DFT results

HSE06 at r²SCAN's lattice gives hydrogen in an interstitial position complexed with the oxygen self-interstitial (H(i)–O(i)) in HfZrO4 (space group #7) (polar orthorhombic phase, Hf and Zr in alternate (001) planes, charge -3, C1 symmetry, local vibrational mode: the 3rd highest of 4) a harmonic vibrational frequency (96-site supercell, single k-point) of 1011 cm⁻¹.
r²SCAN+rVV10 predicts that the reaction Ta(NMe2)5 → C10H29N5Ta* + H* (by C-H scission; Ta(NMe2)5 = pentakis(dimethylamido)tantalum) at a full inhibitor layer of butanethiol (bound by BuSH → C4H9S* + ½ H2; 5.7 per nm²) on bare Ru(0001) slab (supercell area of 1.57 nm²) (remark: not checked against measurements; a surface atom is drawn up, over an unknown barrier; from a constrained structure, not a true saddle) has a TS energy relative to separated reactants of 5.81 eV, a transition-state energy relative to the adsorbed state of 6.50 eV and a ΔETS, inhibited minus uninhibited surface, each at its best site of 7.95 eV.